Simulation summary

formula, space group, system, functional, remark, result
wurtzite GaN, "P6_3mc, No. 186", "Os substituting for Ga, charge +3, spin 1, about C3v symmetry, nucleus: Ga with 4 N at 1.91 to 2.07 Å, 3.27 Å from the atom with the most spin, mean of 6 alike", DD-PBE0 on HSE06 geometries, -, CQ(⁶⁹Ga) 42.5 MHz; integrated spin magnetization in the atom's Voronoi volume 0.013 electrons
wurtzite AlN, P63mc, "Ca on Al's site next to Y on Al's site, charge +1, spin 1, about Cs symmetry, nucleus: N with 4 Al at 1.86 to 1.90 Å, 2.79 Å from the atom with the most spin, mean of 2 alike", DFT-HSE06, -, ¹⁴N principal hyperfine coupling constant (smallest in magnitude) 0.24 MHz; principal component of A(¹⁴N) with the second-largest magnitude 0.26 MHz; principal ¹⁴N hyperfine coupling constant of largest magnitude 5.22 MHz; part of the ¹⁴N hyperfine constant a_iso due to core-electron spin polarization -1.57 MHz
Si at the Ta-terminated Cu(111)/B1-TaN(111) coincidence interface, -, "1 solute per 0.72 nm², 13:9 surface unit cell match, twist angle 13.9°, TaN strain -2.3% and -2.3%", DFT-PBEsol, "not checked against measurements; an idealized interface, with no sites tried inside the TaN; the partner has distorted", "minimum segregation energy over all sites, relative to a substitutional site in bulk Cu (negative if bound) -0.54 eV"
α-quartz SiO2(0001) with 9.7 geminal silanols per nm², -, "band of the bend of OH bonded to Si (the lower in wavenumber of 2 such; 3 modes per cell), 1.4 nm² cell", DFT-PBEsol, not checked against measurements, per-cell infrared absorption intensity for light polarized normal to the surface 180 km/mol
polar orthorhombic (Pca21) ZrO2 with Ge on 6.25% of the cation sites and Ti on 6.25% of the cation sites, -, "stress-free, one quasi-random Zr28Ge2Ti2O64 cell, single domain, axis 1 the long one and 3 along the polarization as counted from fluorite", r2SCAN+rVV10, the polar phase is strongly distorted, frozen-ion piezoelectric stress coefficient e33 0.47 C m⁻²; e33 (internal-strain contribution) -2.70 C m⁻²; frozen-ion elastic constant C33 444 GPa
clean Al(111), -, "surface Al atom (bonded to 9 Al, and to I of the adsorbate; 0.2 Å above the adsorbate-free surface's top heavy atom; one of 2 alike) beside intact adsorbed SiH2I2, adsorbed at a surface density of 0.91 × 10¹⁴ per cm²", PBEsol ΔSCF on r2SCAN+rVV10 geometries, "its lab check passed, but had no case like this", "Al 2p3/2 binding energy (referenced to the Fermi level, calibrated to one measured line) 72.95 eV; Al 2p3/2 BE shift from the substrate signal 0.31 eV"
isolated Nb adatom on Ni(111), -, -, r2SCAN+rVV10, this method missed its lab check on barriers, "Ed (hopping, easiest direction) 0.132 eV"
surface reaction N2H4(ads) → 2 NH2(ads) on Mo(321) with 2.4 preadsorbed Cp ligands per nm², -, 1.67 nm² surface supercell, RPBE//rev-vdW-DF2, not checked against measurements; the layer rearranges into a lower form than its reference; the layer has a lower arrangement that the search missed, energy of reaction with all species adsorbed separately -3.27 eV
"RhAl (CsCl prototype), Σ3 (112)[1-10] symmetric tilt grain boundary, Zr on Rh site", -, "solute on the Rh site 1.4 Å away from the interface plane, boundary area of 0.87 nm² per solute atom", DFT-r2SCAN, not checked against measurements, energy change on moving the solute from a substitutional site in bulk RhAl to the segregation site -1.26 eV
P diffusion along the coincidence interface of Rh(111) with β-Si3N4(0001), -, "matched at 25:3 surface cells, rotated by 30°, Si3N4 strained by 2% and 2%", DFT-PBEsol, the same calculation in r2SCAN missed its lab check; an idealized interface, segregation energy relative to the most stable site in bulk Rh (negative = favourable) -1.80 eV
the reaction Ni(CH2CHCH2)(Cp)* → Ni(cyclo[CCHCHCHCH])(CH2CHCH2)* + H* on Ni/Si-terminated NiSi(111) precovered with 4.3 I per nm², -, 1.16 nm² cell, rev-vdW-DF2, "this method missed its lab check on clean surfaces' barriers; the barrier may be too high, as the path starts above the reactants' lowest state; the layer rearranges into a higher form than its reference, and a lower one may exist; it binds differently on the clean surface", "transition-state energy relative to that on the clean surface, both referenced to the gas phase 0.92 eV"
amorphous indium-gallium oxide (1:1 In:Ga), -, "O atom (bonded to 2 In and 1 Ga; 3.64 Å from the defect) at interstitial H (charge +1; as a hydroxyl; nearest metals Ga at 2.5 Å, In at 2.6 Å, In at 2.9 Å, Ga at 3.1 Å and Ga at 3.2 Å)", HSE06 on r2SCAN geometries, such values missed their lab check; a learned potential made the glass, oxygen-17 quadrupolar coupling C_Q 3.69 MHz
4-atom Sb nucleus on a Rh(111) substrate, -, "adsorption only, no surface reaction", RPBE, the same calculation in r2SCAN+rVV10 missed its lab check, energy of the non-flat (heaped or upright) geometry referenced to the flat-lying geometry 2.71 eV
one B atom on free-standing monolayer 1H-MoS2 with O in place of one S of the upper face, -, at the transition state for passing through, HSE06-D3(BJ) on r2SCAN+rVV10 geometries, bonds of the sheet break open, net spin magnetic moment μs 1 μB; computed E_LUMO − E_HOMO at Γ (81 sheet atoms per periodic cell) 1.19 eV
"substrate-free Hf0.5Zr0.5O2 film with a thickness of 8 cation layers, cut parallel to the (101) plane of the polar Pca21 crystal", -, "P along c, Hf and Zr ordered on alternate planes, 1×2 in-plane supercell, transfer of 1 O²⁻ per 74 Å² from the negative side to the positive side", r2SCAN+rVV10, not checked against measurements; the bare film is only metastable, "reaction energy per pair of charges placed on the surfaces, relative to the clean slab (negative if favourable) -1.335 eV; ΔIP vs. bare film (bulk VBM reference, mean of both surfaces) 0.08 eV"
transition-state structure for S diffusing into NiSi2(111) (Si termination), -, "2.0 S atoms per nm², between the lowest-energy site up to 2.58 Å below the surface and the lowest-energy site 2.58–5.16 Å below it", rev-vdW-DF2, "a whole plane shifted sideways, so it may depend on the slab's size", height h of S above the top atoms of the bare surface -3.66 Å; closest sulfur–nickel contact distance 2.08 Å; closest sulfur–silicon contact distance 2.10 Å; Bader charge on S -1.25 e
amorphous indium-gallium oxide (1:2 In:Ga), -, "O atom (neighbours Ga at 1.95 Å (which has 5 O), Ga at 1.99 Å (6 O), In at 2.13 Å (6 O), Ga at 2.34 Å (5 O); 2.4 Å from the defect) at interstitial H (charge -1; as H on metal; nearest metals Ga at 1.7 Å, Ga at 1.9 Å, In at 3.3 Å, Ga at 3.4 Å and Ga at 3.4 Å)", HSE06 ΔSCF on r2SCAN geometries, "not checked against measurements; a learned potential made the glass; usually not the lowest form at this charge; without the cell's charged background, about 0.2 eV higher per unit of positive charge", O 1s binding energy relative to the average for oxygen in the defect-free film -0.93 eV
"cleavage of the Si–C bond in Si(OH)3-CH3, a molecular model of low-k organosilicate glass, by aqueous HF", -, "2 further explicit waters, etchant at 1 mol/L, a second alternative to the lowest path found, dissociative path", r2SCAN-D4/SMD//B3LYP-D4, "this method missed its lab check; rough, as a constrained structure stands in for a saddle", activation free energy at 25 °C (largest rise from the reactants or any earlier minimum) 161.1 kJ/mol
reaction Ni(EtCp)2* → Ni(EtCp)* + (EtCp)* on Al/Ni-terminated NiAl(110) precovered with 12.2 Al per nm², -, 1.64 nm² surface supercell, harmonic transition-state theory on optB88-vdW//rev-vdW-DF2, "the same calculation in rev-vdW-DF2 missed its lab check on clean surfaces' barriers; DFT didn't follow the whole path; may be too fast, as any rise to the separated fragments isn't counted", log10 of the forward rate constant in s⁻¹ at 200 °C 4.6; log10 of the forward rate constant in s⁻¹ at 300 °C 6.0; log10 of the forward rate constant in s⁻¹ at 400 °C 7.1; log10 of the reactive uptake coefficient per gas-surface collision at T = 300 °C -0.1
amorphous gallium-zinc oxide (2:1 Ga:Zn), -, "O atom (of a hydroxyl; neighbours Ga at 2.00 Å (which has 3 O), Zn at 2.07 Å (5 O), Zn at 2.23 Å (4 O); H at 0.986 Å; 0.99 Å from the defect) at interstitial H (charge -1; as a hydroxyl; nearest metals Zn at 2.4 Å, Ga at 2.4 Å, Ga at 2.4 Å, Zn at 2.5 Å and Ga at 2.6 Å)", r2SCAN ΔSCF, "a learned potential made the glass; metals trap two of the electrons; includes a lasting rearrangement of the glass; without the cell's charged background, about 0.2 eV higher per unit of positive charge", O 1s binding energy relative to the average for oxygen in the defect-free film 0.65 eV
N replacing O near the interface of an amorphous HfO2 layer on amorphous InGaZn4O7, -, "z = 2.9 Å into a-InGaZn4O7 (z = 0 at interface 2), bonding neighbors: 1 Ga, 3 Zn", DFT-HSE06, one site in one model; its depth differs with its charge, "total spin magnetisation in charge state +1 0.00 μB; length of the shortest bond formed by the N atom, with O, charge state +1 1.463 Å; IAO charge on the nitrogen atom (q = +1) -1.10 e"
SiO2 on GaN(1-100), -, O atom (bonded to 2 Si at 1.66 to 1.85 Å and 1 Ga at 1.93 Å; 4.0 Å from the defect's centre; 0.5 Å into the amorphous SiO2 from the interface) at an O vacancy (charge +2; 1.4 Å into the amorphous SiO2 from the interface) in a stack, PBEsol ΔSCF on HSE06 geometries, atoms' shifts narrowly missed their lab check; one small model of the interface, final-state relaxation contribution to the O 1s BE shift vs. the same atom with no defect -0.20 eV
a-ZrO2/a-Al2O3 stack, -, O atom (bonded to 2 Al at 1.80 to 2.07 Å and 1 Zr at 2.07 Å; 3.0 Å from the defect's centre; 0.9 Å into the amorphous Al2O3 from the interface) at interstitial H (charge -1; 3.1 Å into the amorphous Al2O3 from the interface) in a stack, HSE06 ΔSCF, atoms' shifts narrowly missed their lab check; one small model of the interface; includes a wider rearrangement of the stack, O 1s core-level shift relative to the same atom in the defect-free structure -0.18 eV
fluorinated monoclinic HfO2(-111) surface (18.3 F/nm²), -, "N atom (bonded to 2 C and Zr, and to Hf of the surface; one of 2 alike) of intact adsorbed Zr(NMe2)4, adsorbed at a surface density of 0.76 × 10¹⁴ per cm²", r2SCAN+rVV10, "the surface is metastable, as it has a lower form; a bond of the surface opens", shortest N–C bond 1.47 Å; maximum N–C bond length 1.48 Å; d_N-Zr 2.29 Å; N–Hf bond length to the surface 2.37 Å; vertical distance above the highest heavy atom of the adsorbate-free surface 0.7 Å
the gas-phase protolysis IrClF5 + HCl → IrCl2F4 + HF, -, -, r2SCAN-D4//ωB97X-D3(BJ), the same calculation in ωB97M-V missed its lab check on activation energies; one step's saddle wasn't found in DFT; strong spin-orbit coupling is left out, "transition-state enthalpy at 298 K relative to the separated reactants, quartet path, step 2 of 2 127.2 kJ/mol"
perovskite-phase SrZrO3 with La occupying 1 of the Sr sites and N occupying 1 of the O sites in 8 formula units, -, "configuration: lowest-energy found, stress: none, space group: Pm, axes: pseudocubic (a ≤ b ≤ c)", r2SCAN+rVV10, not checked against measurements; includes local shifts around the defects, average Zr polar off-centering along a 0.000 Å; b component of the average Zr polar displacement 0.004 Å; average c-axis polar displacement of zirconium atoms 0.000 Å
amorphous In-Ga-Zn oxide (In:Ga:Zn = 1:4:1), -, "O atom (bonded to 3 Ga; 3.32 Å from the defect) at an O vacancy holding two H (charge +2; as one H on metal and a hydroxyl; the missing O was bonded to 3 Ga and 1 Zn; nearest metals Ga at 1.8 Å, Ga at 2.0 Å, Ga at 2.4 Å, Zn at 2.7 Å and Ga at 3.5 Å)", DFT-r2SCAN, such values missed their lab check; a learned potential made the glass, oxygen-17 quadrupolar coupling C_Q 5.96 MHz; asymmetry parameter η of the electric field gradient tensor 0.36
amorphous 3:2:1 indium-gallium-zinc oxide, -, "In atom (bonded to 5 O at 2.08 to 2.32 Å), non-defective cell, melt-quench realization 4", r2SCAN with semicore states, "such values missed their lab check, which had only other elements; a learned potential made the glass", C_Q(¹¹⁵In) -323 MHz
amorphous 2:3:1 indium-gallium-zinc oxide, -, "In atom (bonded to 6 O; 3.48 Å from the defect) at interstitial H (charge +1; as a hydroxyl; nearest metals Ga at 2.4 Å, Ga at 2.5 Å, Ga at 3.2 Å, Ga at 3.2 Å and In at 3.5 Å)", LAK on r2SCAN geometries, "such values missed their lab check, which had only other elements; a learned potential made the glass; includes a lasting rearrangement of the glass; the sign means little, as η is near 1", C_Q(¹¹⁵In) 156 MHz
amorphous 3:1:2 indium-gallium-zinc oxide, -, O atom (of those within 4 Å) whose 1s level changes most at an O vacancy (charge +2), HSE06 ΔSCF on r2SCAN geometries, not checked against measurements; a learned potential made the glass; some sites aren't minima in HSE06; some sites include a lasting rearrangement of the glass, 1-standard-deviation spread of the O 1s XPS chemical shift over 29 sites 0.39 eV
gaseous HfCl4(thf), -, name: tetrachloro(tetrahydrofuran)hafnium, G0W0@ωB97X-D3(BJ)//ωB97X-D3(BJ), not checked against measurements, "electron binding energy of occupied level 25, numbered downward from the highest with degenerate levels taken together 33.3 eV"
"Ge(111), with one H on each top Ge atom", -, "band of the torsion of CH3 bonded to N (mixed with the skeletal bend at Hf bonded to Ge and three N; Hf-N stretch of N bonded to two C and Hf; 5 modes per cell) at the reacting site after the step Ge-H* + Hf(NMe2)4 → Ge-Hf(NMe2)3* + HNMe2, 1.2 nm² cell", DFT-PBEsol, the product may have lower forms, intensity-weighted average harmonic wavenumber 314 1/cm